Within r2SCAN+U, triclinic La2FePtO6 (P-1) is found to have a Vzz(La) of -13.9 ×10²¹ V/m², an electric field gradient asymmetry η at the lanthanum nucleus of 0.77, a La quadrupolar coupling magnitude of 69.4 MHz, a highest nuclear quadrupole resonance frequency of lanthanum of 13.9 MHz, a Vzz(Fe) of 15.3 ×10²¹ V/m² and an electric field gradient asymmetry η at the iron nucleus of 0.13.
monoclinic RbAcSiO4 (P2_1/m) was studied in r²SCAN, where its shortest Si–O distance equals 1.62 angstrom, its shortest Ac–O distance equals 2.53 angstrom and its shortest Rb–O distance equals 2.95 angstrom.
Within HSE06, rhombohedral KLi2Cu3As2 (R-3m) is found to have a calculated energy band gap of 0.82 eV.
orthorhombic CaScGa3 (Cmcm) was studied in r²SCAN, where its average atomic basin volume of calcium from Bader analysis equals 14.2 Å^3, its average atomic basin volume of scandium from Bader analysis equals 13.3 Å^3 and its average atomic basin volume of gallium from Bader analysis equals 26.1 Å^3.